{"compound": "clean RuAl(110)", "system": "C atom (in C2H5; bonded to 2 H and C, and to 2 Ru of the surface; one of 2 alike) of reacted GaEt3 (split into C2H5Ga (on Al and Ru) and 2 × C2H5 (on Ru)), at a coverage of 1.00/nm²", "method": "PBEsol ΔSCF on r2SCAN+rVV10 geometries", "remark": "not checked against measurements; other products may be lower", "core-level C 1s binding-energy shift (relative to C bonded to 2 H, C and Ga in gaseous GaEt3, after adding the adsorbate-free surface's work function) [eV]": 0.09}